First-principles data

crystal & symmetry & case & method & result & expt. \\
\hline
CuGaLu & P6$_{3}$/mmc & - & HSE & lowest zone-centre optic mode frequency (negative when imaginary) 61.28 cm⁻¹ & - \\
Y2MgAl & P4/mmm & - & HSE & elastic modulus C$_{13}$ 43.38 GPa; elastic modulus C$_{33}$ 74.56 GPa; elastic modulus C$_{44}$ 62.14 GPa; ν$_{VRH}$ 0.221; longitudinal acoustic velocity (polycrystalline average) 5.256 km/s; transverse sound velocity v$_{t}$ of the polycrystalline aggregate 3.144 km/s & - \\
Br$_{6}$IrLiNa$_{2}$ & P$\bar{3}$m1 & - & DD-PBE0 & calculated E$_{g}$ 4.53 eV & - \\
CHf$_{2}$Rh$_{6}$ & Fm$\bar{3}$m & - & SCAN & density of states within about 0.2 eV of the Fermi energy 0.633 states/eV per atom & - \\
As$_{2}$Ga$_{3}$P & Imm2 & on the lattice of In3PAs2 & HISS & calculated E$_{g}$^dir 0.188 eV & - \\
Bi$_{4}$Cd$_{2}$PbSn & I$\bar{4}$ & - & LDA & mean atomic volume 36.5 A^3/atom & - \\
ordered Mg$_{0.6}$Zn$_{0.4}$Te & I$\bar{4}$m2 & +0.75% uniaxial strain along [001] & LDA & mean atomic volume 30.7 A^3/atom & - \\
PSTe & C2/m & - & PET-OMAD-S (machine-learned potential) & heat of formation -0.01 eV/atom & - \\
D019 GeMn$_{3}$ & - & -1.2% biaxial strain in the (11-20) plane & r²SCAN & net magnetization 2.54 μB/atom & unstrained GeMn3 (D0_22, I4/mmm): saturation moment per atom 0.23 μB (298 K, composition Mn3.4Ge) \\
AlAsIn$_{3}$Sb$_{3}$ & Cm & - & r²SCAN & a-axis length 8.961 Å; cell length b 8.980 Å; c-axis length 7.737 Å; theoretical density 5.293 g/cm3; mean nearest-neighbour distance 2.629 Å; conventional-cell β 125.1 ° & - \\
chalcopyrite BCuSe$_{2}$ & - & -3% uniaxial strain along [110] & HSE & calculated E$_{g}$^dir 2.534 eV & - \\
AlAs$_{2}$In$_{2}$Sb & I$\bar{4}$m2 & - & mBEEF & mean atomic volume 28.4 A^3/atom & - \\